Computed values

When a bilayer of α-In2Se3 (fourfold side down) on α-In2Se3 (fourfold side up) midway between AcBbA BcCaB and AcBbA CaAbC stacking (at -4% biaxial strain, sites lettered from the bottom, anions in capitals) is calculated with optB86b-vdW (remark: not checked against measurements; a layer's own planes slip at some shifts, so it may keep its form only by symmetry; sensitive to the choice of valence shells), the total energy with respect to the AcBbA BcCaB configuration is 16.12 meV per unit cell and the distance from the top atomic plane of the lower layer to the bottom atomic plane of the upper layer is 3.207 Å.